{"formula": "gaseous SnClBr3", "case": "name: tribromochlorotin", "xc": "ωB97X-D3(BJ)", "Sn-Cl internuclear distance [angstrom]": 2.285, "Sn–Br distance (center to ligand) [angstrom]": 2.419, "∠Br–Sn–Br [deg]": 110, "angle between the Sn–Br and Sn–Cl bonds [deg]": 109}
{"formula": "gaseous SnCl3(OSiMe3)", "xc": "PBE0-D3(BJ)", "Sn-L bond length (L bound through Cl) [angstrom]": 2.296, "Sn-L bond length (L bound through O) [angstrom]": 1.911, "intrinsic atomic orbital partial charge on the central tin [e]": 1.45, "atoms-in-molecules (AIM) charge of the central Sn atom [e]": 2.20}
{"formula": "gaseous SnClBr2⁻", "case": "singlet, anion of: dibromochlorotin", "xc": "ωB97X-D3(BJ)", "Sn-Cl internuclear distance [angstrom]": 2.446, "Sn–Br distance (center to ligand) [angstrom]": 2.601, "∠Br–Sn–Br [deg]": 97, "angle between the Sn–Br and Sn–Cl bonds [deg]": 96}
{"formula": "gaseous SnCl3(NSi2H6)", "case": "name: trichloro(disilylamido)tin", "xc": "ωB97X-D3(BJ)", "Sn–Cl distance (center to ligand) [angstrom]": 2.284, "Sn-N internuclear distance [angstrom]": 1.973, "smallest Cl–Sn–Cl bond angle [deg]": 108, "largest Cl–Sn–Cl bond angle [deg]": 109, "smallest ∠(Cl–Sn–N) [deg]": 107, "max. bond angle Cl-Sn-N [deg]": 112}
{"formula": "gaseous SnCl2(OH)2", "case": "name: dichlorodihydroxotin", "xc": "ωB97X-D3(BJ)", "Sn–Cl distance (center to ligand) [angstrom]": 2.290, "Sn–O distance (center to ligand) [angstrom]": 1.928, "∠Cl–Sn–Cl [deg]": 109, "smallest ∠(Cl–Sn–O) [deg]": 108, "max. bond angle Cl-Sn-O [deg]": 112, "∠O–Sn–O [deg]": 108}
{"formula": "the transition state of the gas-phase abstraction SnCl2 + SiH3 → SnCl + SiH3Cl", "case": "doublet path", "xc": "ωB97X-D3(BJ)", "d(Sn–Cl) of the breaking bond [angstrom]": 2.60, "Mayer bond order (MBO) of the Sn–Cl bond being broken": 0.50, "forming Si–Cl bond length [angstrom]": 2.34, "Si–Cl Mayer bond order (forming bond)": 0.66}
{"formula": "gaseous SnCl2(PMe3)", "case": "name: dichloro(trimethylphosphine)tin", "xc": "ωB97X-D3(BJ)", "Sn–Cl distance (center to ligand) [angstrom]": 2.423, "Sn-P internuclear distance [angstrom]": 2.631, "∠Cl–Sn–Cl [deg]": 99, "angle between the Sn–Cl and Sn–P bonds [deg]": 83}
{"formula": "gas-phase proton-transfer reaction SnCl4 + CH3OH → Sn(CH3O)Cl3 + HCl", "xc": "ωB97X-D3(BJ)", "r(Sn–Cl) of the reacting bond in the first reactant [angstrom]": 2.28, "Mayer bond order of the first reactant's reacting tin–chlorine bond": 1.04, "q(Sn) (Hirshfeld, reactant 1) [e]": 0.56, "second reactant's reacting H–O bond length [angstrom]": 0.96, "MBO of the reacting H–O bond in reactant 2": 0.98}